DFT results

Within rev-vdW-DF2, Bi_5 on β-Si₃N₄(101̄0) (4.5 NH₂ nm⁻² and 4.5 NH nm⁻²) (without surface reaction) (remark: the same calculation in r2SCAN+rVV10 missed its lab check) is found to have an energy of the heaped or upright form less the flat-lying form of -1.10 eV. Within PBEsol ΔSCF on r2SCAN+rVV10 geometries, an N atom (bonded to N, and to N of the surface) of intact adsorbed N2O on bare AlN(101̄0) surface (coverage 1.08 × 10¹⁴ cm⁻²) (remark: its lab check passed, but had no case like this) is found to have a core-level N 1s binding energy (from the vacuum level of the adsorbate-free surface, calibrated to one measured line) of 404.98 eV and a core-level N 1s binding-energy shift (relative to the substrate's own line) of 3.62 eV. A Ga atom (bonded to 5 O; 2.45 Å from the defect) at an O vacancy holding two H (charge +2; as one H on metal and a hydroxyl; the missing O was bonded to 2 Ga and 1 Zn; nearest metals Ga at 1.7 Å, Ga at 1.9 Å, Zn at 2.3 Å, Zn at 2.7 Å and Ga at 3.4 Å) in amorphous GaZnO_x (Ga/Zn = 1/1) was studied in r2SCAN meta-GGA (remark: such values missed their lab check; a learned potential made the glass), where its quadrupole coupling C_Q of ⁷¹Ga equals -19.2 MHz and its field-gradient asymmetry η equals 0.77. Within DD-RSH-CAM, Rh replacing Ba (RhBa) in rhombohedral BaTiO₃ (remark: a further charge may be stable) is found to have a highest stable charge of 3 e and a lowest stable charge of -1 e. Pt replacing Ge (PtGe) in quartz-type GeO₂ was studied in HSE06 hybrid DFT, where its lowest stable charge equals -2 e. Within r2SCAN-D4//ωB97X-D3(BJ), the gas-phase protolysis SiH(N(CH3)2)3 + HBr → SiHBr(N(CH3)2)2 + HN(CH3)2 is found to have a reaction enthalpy at 298 K of -38.9 kJ/mol. Within harmonic transition-state theory on r2SCAN+rVV10//rev-vdW-DF2, the reaction SiH3N(CH3)2* → N(CH3)2* + SiH3* on Si-terminated TaSi2(10-12) precovered with 3.9 N(CH3)2 per nm² (surface cell area 1.53 nm²) (remark: the same calculation in rev-vdW-DF2 missed its lab check on clean surfaces' barriers; the barrier may be far too high, as the path may not begin at the reactant's lowest pose; the layer rearranges into a higher form than its reference, and a lower one may exist; a lower path, on which other bonds change too, may exist; may be too fast, as any rise to the separated fragments isn't counted) is found to have a log10 of the reaction probability per collision from the gas (300 °C, if the layer doesn't block it) of -12.7. The As-Si pair (AsGa–SiGa) in zinc-blende GaAs (charge +1, Cs symmetry, local vibrational mode: the 3rd highest of 3) was studied in r2SCAN meta-GGA (remark: the cell may be too small), where its share of the mode's kinetic energy (on the defect's Si) equals 0.81, its share of the mode's kinetic energy (on an As 2.40 Å from the defect's Si, the higher in share of 2 such) equals 0.08, its share of the mode's kinetic energy (on an As 2.40 Å from the defect's Si, the lower in share of 2 such) equals 0.08 and its angle of the motion from a ⟨110⟩ direction (for the defect's Si) equals 0 degrees. The Mg-H pair (Mg(Si)–Hᵢ) in alpha-quartz SiO₂ (lowest-energy configuration for each charge state) was studied in HSE06 hybrid DFT (remark: not checked against measurements), where its transition level above valence band (0/-1) equals 1.99 eV, its pressure coefficient of the transition level's height above the valence band (0/-1) equals -62 meV/GPa and its pressure coefficient of the transition level's depth below the conduction band (0/-1) equals 167 meV/GPa. Within r2SCAN meta-GGA, an ordered alloy with In substituting for 1 of 16 Ge atoms in Ge (space group Fd3̄m, No. 227) (electrically neutral F4̄3m cell of Ge₁₅In, tensile test along [111], fully relaxed apart from the imposed strain) is found to have a transverse strain (along [1-10], at 1% tensile strain) of -0.2 %, a transverse strain (along [1-10], at 2.5% tensile strain) of -0.5 %, a transverse strain (along [1-10], at 5% tensile strain) of -0.9 %, a transverse strain (along [1-10], at 7.5% tensile strain) of -1.3 %, a transverse strain (along [1-10], at 10% tensile strain) of -1.5 % and a transverse strain (along [1-10], at 12.5% tensile strain) of -1.8 %. An O atom (bonded to 2 In and 1 Zn; 3.24 Å from the defect) at two interstitial H from a split H2 (charge 0; as one H on metal and a hydroxyl; the metals nearest to either H are In at 1.7 Å, Zn at 2.4 Å, Zn at 2.4 Å, In at 2.8 Å and Zn at 3.4 Å) in low-density amorphous structure of InGaZnO₄ at 4.75 grams per cubic centimetre was studied in r2SCAN meta-GGA (remark: not checked against measurements; a learned potential made the glass; the structure isn't a minimum in HSE06; with the core hole its sign may differ), where its initial-state O 1s binding-energy shift (relative to its element's mean in the defect-free film) equals -0.62 eV and its initial-state O 1s binding-energy shift (relative to the same atom without the defect) equals -0.15 eV. Interstitial Au (Auᵢ) in wurtzite InN (chemical potentials referenced to the elemental phases) was studied in HSE06 hybrid DFT (remark: an unsure finite-size correction; a lower state may be missing; not checked against measurements), where its formation energy with Fermi level in mid gap equals 3.04 eV, its most stable charge with Fermi level in mid gap equals 1 e and its formation energy with Fermi level at valence band top (charge +1) equals 2.70 eV. Within r2SCAN + T-matrix and Boltzmann transport, Ni replacing Al (NiAl) in zinc-blende AlAs (space group F4̄3m, No. 216) (neutral defect with 3 unpaired electrons, concentration 1 × 10²⁰ cm⁻³) (remark: this method missed its lab check; leaves out scattering by the defect's spin or reorientation) is found to have a mean phonon-defect scattering rate from the force-constant change alone (0.5 THz) of 0.0065 ns⁻¹, a mean phonon-defect scattering rate from the force-constant change alone (1 THz) of 0.10 ns⁻¹, a mean phonon-defect scattering rate from the force-constant change alone (1.5 THz) of 0.50 ns⁻¹, a mean phonon-defect scattering rate from the force-constant change alone (2 THz) of 1.4 ns⁻¹, a mean phonon-defect scattering rate from the force-constant change alone (3 THz) of 11 ns⁻¹ and a mean phonon-defect scattering rate from the force-constant change alone (4 THz) of 28 ns⁻¹. Within PBE0-D3(BJ)/SMD//B3LYP-D4, F⁻-induced Si-Ge bond rupture with NH₄⁺ present in the SiH₂(OH)-GeH₃ cluster model of SiGe in aqueous media (with 3 extra water molecules treated explicitly, 1 mol L⁻¹ preassembled etchant, via an associative pathway) (remark: this method missed its lab check; the change with temperature is unreliable; ωB97M-V's barriers for Ge and SiGe are far above those from measured etch rates) is found to have a log10 of the Eyring rate per bond in s⁻¹ (80 °C, 1 mol/L of preassociated etchant) of 5.2. A Ga atom (bonded to 4 O; 3.59 Å from the defect) at an O vacancy with one H 3.7 Å away (charge -1; as H on metal; the missing O was bonded to 1 Ga and 3 Zn; the metals nearest to the vacant site are Ga at 1.3 Å, Ga at 1.7 Å, Zn at 2.3 Å, Zn at 3.3 Å and Zn at 3.4 Å) in amorphous 1:3:6 indium-gallium-zinc oxide was studied in r2SCAN meta-GGA (remark: not checked against measurements; a learned potential made the glass; metals trap two of the electrons, and in HSE06 such forms are almost never as stable as charge +1; without the cell's charged background, about 0.2 eV higher per unit of positive charge; with the core hole its sign may differ), where its initial-state Ga 1s binding-energy shift (relative to its element's mean in the defect-free film) equals -0.24 eV and its initial-state Ga 1s binding-energy shift (relative to the same atom without the defect) equals -0.15 eV. Within HSE06 ΔSCF on r2SCAN geometries, the Mg-vacancy pair (MgAl–VO) in rhombohedral LaAlO₃ (charge +1, atom: O with 1 Al at 1.83 Å, 1 Mg at 1.90 Å and 4 La at 2.51 to 2.86 Å, 1.9 Å from the defect) (remark: such values missed their lab check) is found to have a core-level O 1s binding-energy shift (relative to the perfect crystal) of -0.08 eV.